DFT results

formula; space group; lab value; theory; result
Hg2GeSe4; No. 82; density = 7.231 g/cm³ (low-temperature tetragonal, calculated from lattice parameters, X-ray); r2SCAN+rVV10; "ρ_calc 7.09 g/cm^3; energy relative to competing phases -13 meV per atom; cohesive energy Ec 2.62 eV per atom"
intermetallic LiLaBi2; No. 129; -; r2SCAN+rVV10; "ρ_calc 8.29 g/cm^3; energy relative to competing phases -26 meV per atom; cohesive energy Ec 3.64 eV per atom; Fermi-level density of states 0.32 per eV per atom"
intermetallic Na2HoIn3; No. 164; -; r2SCAN; "ρ_calc 6.01 g/cm^3; Fermi-level density of states 0.445 per eV per atom"
BiPoI; P3m1; -; r2SCAN+rVV10; "ρ_calc 7.69 g/cm^3; energy relative to competing phases -40 meV per atom; cohesive energy Ec 2.51 eV per atom"
L12 Mn3Pt; No. 221; -; PBE; "ρ_calc 11.59 g/cm^3; energy relative to competing phases 35 meV per atom; cohesive energy Ec 4.52 eV per atom; Fermi-level density of states 0.73 per eV per atom"
Bi2O2S; No. 58; -; r2SCAN+D4; ρ_calc 9.03 g/cm^3
intermetallic LiNiSn2; No. 164; -; r2SCAN; "ρ_calc 6.27 g/cm^3; cohesive energy Ec 3.39 eV per atom; Fermi-level density of states 0.414 per eV per atom"
ZrSnN2 (zirconium tin nitride); No. 160; -; r2SCAN; "ρ_calc 5.97 g/cm^3; energy relative to competing phases 299 meV per atom; cohesive energy Ec 5.39 eV per atom"
Ce3Nd2O9 (cerium neodymium oxide); No. 119; -; r2SCAN; "ρ_calc 6.79 g/cm^3; energy relative to competing phases 57 meV per atom"
TiSe (titanium selenide); No. 194; -; PBEsol; "ρ_calc 6.39 g/cm^3; Fermi-level density of states 0.63 per eV per atom"
Rb2CoH5 (rubidium cobalt hydride); No. 123; -; r2SCAN; "ρ_calc 3.02 g/cm^3; energy relative to competing phases 50 meV per atom; cohesive energy Ec 2.41 eV per atom"
Li2BaSrN2 (lithium barium strontium nitride); No. 164; -; r2SCAN+rVV10; "ρ_calc 4.76 g/cm^3; energy relative to competing phases 127 meV per atom; cohesive energy Ec 3.32 eV per atom"
BeSiP2; No. 115; -; r2SCAN; "ρ_calc 2.47 g/cm^3; energy relative to competing phases 8 meV per atom; cohesive energy Ec 4.25 eV per atom"
PrSbTe; P4/nmm; -; r2SCAN+rVV10; "ρ_calc 7.14 g/cm^3; energy relative to competing phases -111 meV per atom; Fermi-level density of states 0.19 per eV per atom"
AgCuTeBr6; R3; -; r2SCAN+D4; ρ_calc 4.91 g/cm^3
Ba3B2S6; No. 167; -; r2SCAN+rVV10; "ρ_calc 3.61 g/cm^3; energy relative to competing phases 26 meV per atom; cohesive energy Ec 5.09 eV per atom"
KPt2Si2 (potassium platinum silicide); No. 129; -; r2SCAN; "ρ_calc 8.77 g/cm^3; energy relative to competing phases 133 meV per atom; cohesive energy Ec 4.86 eV per atom; Fermi-level density of states 0.48 per eV per atom"
Hg2Ta3S6 (mercury tantalum sulfide); No. 38; -; r2SCAN+rVV10; "ρ_calc 7.46 g/cm^3; energy relative to competing phases 35 meV per atom; cohesive energy Ec 5.05 eV per atom; Fermi-level density of states 0.48 per eV per atom"
Ba3Ga2N4 (barium gallium nitride); No. 52; density = 6.148 g/cm³ (orthorhombic, calculated from X-ray cell); r2SCAN; "ρ_calc 6.15 g/cm^3; energy relative to competing phases -21 meV per atom; cohesive energy Ec 4.16 eV per atom"
CaLuNiH5 (calcium lutetium nickel hydride); No. 107; -; r2SCAN; "ρ_calc 6.11 g/cm^3; energy relative to competing phases 39 meV per atom; cohesive energy Ec 3.41 eV per atom; Fermi-level density of states 0.10 per eV per atom"
Sc2AuGe; Fm-3m; -; PBE; "ρ_calc 7.66 g/cm^3; energy relative to competing phases 111 meV per atom; cohesive energy Ec 4.48 eV per atom; Fermi-level density of states 1.02 per eV per atom"
intermetallic Y2MgCdPb2; No. 71; -; r2SCAN; "ρ_calc 7.65 g/cm^3; energy relative to competing phases -12 meV per atom; Fermi-level density of states 0.27 per eV per atom"
Cs2Te2; Pbam; -; r2SCAN+rVV10; "ρ_calc 4.94 g/cm^3; energy relative to competing phases -43 meV per atom; cohesive energy Ec 2.74 eV per atom"
Cd(SCN)2; No. 58; -; r2SCAN; "ρ_calc 2.59 g/cm^3; energy relative to competing phases 311 meV per atom; cohesive energy Ec 4.47 eV per atom"